{"formula": "Ir3Sc4", "sg": "R-3m", "case": "point defect Nb_Sc (7-fold site), 1 out of 16", "xc": "DFT (PBEsol)", "substitutional energy [eV]": 0.8}
{"formula": "Cu4CsS3", "sg": "P4/mmm", "case": "point defect Ni_Cu, 1 out of 16", "xc": "hybrid DFT (HSE06)", "substitutional energy [eV]": -0.7}
{"formula": "orthorhombic magnesium metasilicate perovskite", "case": "point defect S_O (4-fold site), 1 out of 24", "xc": "hybrid DFT (HSE06)", "substitutional energy [eV]": 6.5}
{"formula": "Sn2TaS2Se4", "sg": "P3m1", "case": "point defect Cl_S (next to 3 Ta), 1 out of 8", "xc": "mBEEF", "remark": "doubtful: it includes the strain energy of another functional's geometry", "substitutional energy [eV]": -1.2}
{"formula": "AlCu7", "sg": "Fm-3m", "case": "point defect Pb_Al, 1 out of 4", "xc": "DFT-LDA", "substitutional energy [eV]": 2.2}
{"formula": "Pt4TiSe10", "sg": "P-3m1", "case": "point defect Bi_Pt (site 1 of 2), 1 out of 12", "xc": "rVV10", "substitutional energy [eV]": 1.1}
{"formula": "SnZnCu2Se3Te", "sg": "Cm", "case": "point defect P_Te, 1 out of 4", "xc": "N12", "remark": "doubtful: it includes the strain energy of another functional's geometry", "substitutional energy [eV]": 0.6}
{"formula": "barium zirconate", "sg": "I4/mcm", "case": "point defect H_O (6-fold site), 1 out of 24", "xc": "DFT-LDA", "remark": "doubtful: it includes the strain energy of another functional's geometry", "substitutional energy [eV]": 5.7}
{"formula": "nickel monosilicide", "sg": "Pmmn", "case": "point defect Mn_Si, 1 out of 16", "xc": "DFT (r2SCAN)", "substitutional energy [eV]": 0.4}
{"formula": "VTa4NbC6", "sg": "P3m1", "case": "Mn substituting for V, 1 in 4", "xc": "DFT-LDA", "remark": "doubtful: it includes the strain energy of another functional's geometry", "substitutional energy [eV]": 2.2}
{"formula": "TaRuNi4", "sg": "F-43m", "case": "Co substituting for Ru, 1 in 4", "xc": "OFR2", "remark": "doubtful: it includes the strain energy of another functional's geometry", "substitutional energy [eV]": 0.1}
{"formula": "Nb3Au", "sg": "Pm-3n", "case": "Lu substituting for Nb, 1 in 24", "xc": "DFT (r2SCAN)", "substitutional energy [eV]": -0.1}
{"formula": "Cu3Au-type Ir3Ta", "case": "point defect Rh_Ir, 1 out of 24", "xc": "SevenNet-0 (machine-learned potential)", "substitutional energy [eV]": 0.0}
{"formula": "Ir6Ti2B", "sg": "Fm-3m", "case": "point defect Nb_Ti, 1 out of 8", "xc": "DFT (PBEsol)", "substitutional energy [eV]": 0.8}
{"formula": "arsenic trioxide", "case": "point defect Si_As (site 2 of 2) in a sheet, 1 out of 8", "xc": "PET-OMat-S (machine-learned potential)", "substitutional energy [eV]": -1.3}
{"formula": "AuPt12Mg3", "sg": "P4/mmm", "case": "point defect Li_Mg (site 1 of 2), 1 out of 6", "xc": "MACE-MPA-0 (machine-learned potential)", "substitutional energy [eV]": 0.8}